First-principles data

Calculations on an O atom (bonded to 3 Ga; 2.16 Å from the defect) at an O vacancy (charge +2; the missing O was bonded to 3 Ga; nearest metals Ga at 2.2 Å, Ga at 2.3 Å, Ga at 2.4 Å, Ga at 2.9 Å and Ga at 3.3 Å) in amorphous ternary oxide containing gallium and zinc in a mole ratio of 5 to 1 with r²SCAN (remark: not checked against measurements; a learned potential made the glass; without the cell's charged background, about 0.2 eV higher per unit of positive charge; with the core hole its sign may differ) yield an initial-state O 1s binding-energy shift (relative to its element's mean in the defect-free film) of 0.70 eV and an initial-state O 1s binding-energy shift (relative to the same atom without the defect) of 0.95 eV.
Calculations on HCOO adsorbed on Ru(10-15) precovered with 2.4 Me-amd per nm² (1.69 nm² cell, Me-amd: N,N'-dimethylacetamidinate) with rev-vdW-DF2 (remark: this method missed its lab check on clean surfaces) yield a formation energy (against H2O(g), CH4(g) and H2(g)) of 0.58 eV.
Calculations on vacancy-mediated Au diffusion in Al1 Mo3 (Pm-3n, #223) (on Mo's site, paired with a vacancy of Mo) with r²SCAN yield a Bader charge of Au (in the lowest state) of -1.45 e, a magnetic moment of Au (in the lowest state) of 0 μB, a relaxation volume (in the lowest state) of -2.7 Å³, a shortest Au-Al distance (in the lowest state) of 2.61 Å and a shortest Au-Mo distance (in the lowest state) of 2.78 Å.
With HSE06 on r2SCAN+rVV10 geometries, we obtain for Zn-Mo co-doped wurtzite GaN with 25% Zn and 8.33% Mo on the cation sites (stress-free, one quasi-random Ga32Zn12Mo4N48 cell, lowest unconstrained path found for polarization reversal in 48 formula units) (remark: not checked against measurements; an electronic state is unsure; a structure has almost no gap, so the k-mesh may be too coarse) a switching barrier of 87.7 meV per formula unit.